At the r2SCAN+rVV10 level, F2FeN2 (C2/m) shows a Bader volume averaged over Fe sites of 11.0 Å^3, a Bader volume averaged over N sites of 16.1 Å^3 and a Bader volume averaged over F sites of 13.7 Å^3.

At the r2SCAN shifted to the HSE06 gap level, AgAsLi2S4 (I-42m) shows a calculated excess of the optical onset over the energy gap of 0.41 eV, a photon energy at which the direct absorption coefficient reaches 10 μm⁻¹ of 3.06 eV, an α at 589 nm (direct transitions only) of 0.00 per μm and a maximum theoretical PV efficiency for a 0.5-micrometer-thick absorber (direct absorption only) of 4.2 %.

At the DFT-r2SCAN level, In4MnSr (Cmcm) shows a DOS at E_F of 0.40 per eV per atom.

According to r2SCAN+U, Gd6O12Pu (R-3) has an E_above_hull of 0.0 meV per atom and a theoretical density of 8.27 g/cm^3.

According to DFT-r2SCAN, Pt12ZnGa3 (P4/mmm) has an interband ε_2 averaged over 800–2500 nm of 27.

At the DFT-r2SCAN level, YCuPH (P4/nmm) shows a calculated energy gap of 0.00 eV.

According to DFT-r2SCAN, CaHf4N5 (R-3m) has a shortest Hf–N distance of 2.20 angstrom and a shortest Ca–N distance of 2.46 angstrom.

According to r2SCAN+U, Cr3(PO4)2 (P-1) has a V/N of 11.9 Å3/atom.

According to r2SCAN+rVV10, KLiUTe3 (Cmcm) has an absolute value of the nuclear quadrupole coupling constant of lithium of 0.029 MHz and a highest-frequency Li NQR line of 0.016 MHz.

According to r2SCAN+rVV10, Au2Se3TeY6 (C2/m) has a N(E_F) including spin-orbit coupling of 0.41 per eV per atom.

According to r2SCAN+rVV10, C10H14NO5P (P21) has a Bader volume averaged over C sites of 10.0 Å^3, a Bader volume averaged over H sites of 5.5 Å^3, a Bader volume averaged over P sites of 3.6 Å^3, a Bader volume averaged over O sites of 17.2 Å^3 and a Bader volume averaged over N sites of 12.5 Å^3.

According to r2SCAN shifted to the HSE06 gap, HgNb2O6 (C2/m) has a photon energy at which the direct absorption coefficient reaches 1 μm⁻¹ of 4.19 eV, a calculated excess of the optical onset over the energy gap of 0.58 eV, a photon energy at which the direct absorption coefficient reaches 10 μm⁻¹ of 5.18 eV, an α at 589 nm (direct transitions only) of 0.00 per μm and a maximum theoretical PV efficiency for a 0.5-micrometer-thick absorber (direct absorption only) of 0.0 %.

At the DFT-r2SCAN level, Ga2PdRhSr (P4/nmm) shows a V/N of 19.4 Å3/atom.

According to r2SCAN+rVV10, AlGeS (R-3m) has an absolute value of the nuclear quadrupole coupling constant of germanium of 9.13 MHz, a highest-frequency Ge NQR line of 1.52 MHz, an EFG V_zz (S) of -8.23 ×10²¹ V/m², a (V_xx − V_yy)/V_zz at the S site of 0.00, an absolute value of the nuclear quadrupole coupling constant of sulfur of 13.8 MHz and a highest-frequency S NQR line of 6.91 MHz.

According to DFT-r2SCAN, AsLaPt (I41md) has a DOS at E_F of 0.41 per eV per atom.

At the DFT-r2SCAN level, IrPt3Si4Sr2 (P-4m2) shows a lightness (L*) of 80, a redness (a*) of 1, a b* value of 9 and a CIELAB chroma C* of 9.

At the DFT-r2SCAN level, Au3Cu2Zn4 (C2/m) (remark: metallic, and in good metals electrons carry most of the heat) shows a bulk/shear modulus ratio of 4.98, a longitudinal elastic wave velocity (v_l) of 3.72 km/s, a transverse elastic wave velocity v_t of 1.48 km/s, an average elastic wave velocity v_m of 1.68 km/s, a Debye characteristic temperature of 204 K and a minimum lattice thermal conductivity of 0.62 W m-1 K-1.

According to DFT-r2SCAN, Co3MgSb3V2 (Cc) has an E_above_hull of 0.0 meV per atom, a cohesive energy (E_coh) of 3.94 eV/atom, a theoretical density of 7.52 g/cm^3 and an energy of formation including the spin-orbit interaction of -0.284 eV/atom.

At the DFT-r2SCAN level, Zr3Au2In (P4/mmm) shows a net spin moment of 0.01 μB per atom.

According to DFT-r2SCAN, SrZnInGa2 (Imm2) has an elastic stiffness constant C44 of 37.5 GPa, an elastic stiffness constant C55 of 37.1 GPa and an elastic stiffness constant C66 of 36.0 GPa.

At the DFT-r2SCAN level, BiCaPd (Pnma) shows an interband contribution to ε_2 at 3 eV of 14 and an interband contribution to ε_2 at 5 eV of 5.5.

At the r2SCAN+rVV10 level, Co3PtTe8 (C2/m) shows a volume-normalized absorption cross section of a small nanosphere in water (400–700 nm) of 16 μm²/μm³ and a volume-normalized absorption cross section of a small nanosphere in water (700–1350 nm) of 5.5 μm²/μm³.

At the r2SCAN+rVV10 level, Na2MnHf2Se6 (C2/m) shows a shortest Hf–Se distance of 2.67 angstrom, a shortest Mn–Se distance of 2.72 angstrom and a shortest Na–Se distance of 2.94 angstrom.

According to DFT-r2SCAN, Ca2HfN4Nb (P2/m) has a ρ × λ (worst axis) of 21.6 ×10⁻¹⁶ Ω m².